DFT results

Task: estimate the BEEF-vdW result for TiMoS$_4$ (Cm, No. 8).
Answer: ΔE$_f$ -1.02 eV atom⁻¹

Task: estimate the PBEsol result for a substitutional chromium impurity at the hafnium site in rock-salt hafnium carbide (1/16 substitution).
Answer: cell parameter a 4.582 Å, average nearest-neighbor distance at the 6-coordinate dopant site 2.243 Å and atomic volume change ΔΩ/Ω$_0$ -1.639 %

Task: estimate the r2SCAN+D3(BJ)-ATM result for the (100) surface of Cu2SiSe3 (Imm2) (11.7 Å film).
Answer: surface energy per unit area 0.34 J/m^2

Q: What does PBEsol give for a slab model of the (101) surface of Hf$_3$Ru$_2$Pd (approximately 12 Å thick, {310} in cubic notation)?
A: The vacuum work function is 3.77 eV.

Q: What does PET-OMat-S (machine-learned potential) give for a neutral In vacancy in InGa3N2As2 (P3m1) (32-atom cell, from the pure elements)?
A: The formation energy E$_f$ is -1.34 eV.

Task: estimate the r2SCAN result for MgLu$_2$B$_6$ (P6/mmm, No. 191).
Answer: C33 365.1 GPa, C44 145.6 GPa, polycrystalline Poisson's ratio ν (Hill average) 0.130, v$_L$ (polycrystal) 7.234 km/s, polycrystalline transverse sound velocity 4.717 km/s and elastic Debye temperature θ$_D$ 699.4 K

Q: What does WC give for a (100)-oriented RhPt$_2$Zn surface (I4/mmm, No. 139) (t$_{film}$ = 3.8 Å) (remark: doubtful: it includes the strain energy of another functional's geometry)?
A: The surface energy per unit area is 2.28 J/m^2.

Task: estimate the r2SCAN+SOC result for a neutral missing antimony atom (next to 2 Al and 4 In) in ordered In$_{0.75}$Al$_{0.25}$Sb (P$\bar{1}$, No. 2) (32-atom cell, chemical potentials of the pure elements) (remark: doubtful: it includes the strain energy of another functional's geometry).
Answer: formation energy E$_f$ 0.44 eV